H$_{3}$O⁺-mediated Si–N hydrolysis in the SiN_x cluster model SiF$_{3}$-NHSiF$_{3}$ in aqueous acid, 3 further explicit waters, etchant at 1 mol/L, associative path by ωB97M-V/C-PCM//B3LYP-D4 (remark: this method missed its lab check; the change with temperature is unreliable; probably too high, as the hydronium must stay beside the bond; ωB97M-V's Si-N barriers are far below those from measured etch rates) → log10 of the Eyring rate per bond in s⁻¹ (80 °C, 1 mol/L of etchant) 1.0, log10 of the Eyring rate per bond in s⁻¹ (160 °C, 1 mol/L of etchant) 1.3
CHOH on Ru(10$\bar{1}$5) with 2.4 Me-amd nm⁻² preadsorbed, 1.69 nm² cell, Me-amd: N,N'-dimethylacetamidinate by optB88-vdW//rev-vdW-DF2 (remark: the same calculation in rev-vdW-DF2 missed its lab check on clean surfaces) → formation energy (against CH4(g), H2O(g) and H2(g)) 1.01 eV
unmodified RuO$_{2}$ (110) surface, ordered monolayer of the alcohol C4H10O (R-OH → RO* + H*, R = butyl, H* on a surface anion) by rev-vdW-DF2 (remark: not checked against measurements; r2SCAN+rVV10's magnetism here may be an artefact; a small difference, which magnifies errors; at one density or more, without spin, though the layer may be magnetic) → reaction energy per added molecule (on going from 2.55 to 3.40 per nm², negative if favourable) -1.1 eV
monoclinic B$_{4}$C [Cm], interstitial Ag atom, in the growth that favours it most, with chemical potentials relative to the elements of 0 eV for Ag by r²SCAN with HSE06 band edges (remark: a lower state may be missing; not checked against measurements) → formation energy with Fermi level at valence band top (charge +2) 6.71 eV, formation energy with Fermi level at valence band top (charge +1) 5.77 eV, formation energy with Fermi level at valence band top (charge 0) 8.97 eV, formation energy with Fermi level at valence band top (charge -1) 11.22 eV, formation energy with Fermi level in mid gap 7.67 eV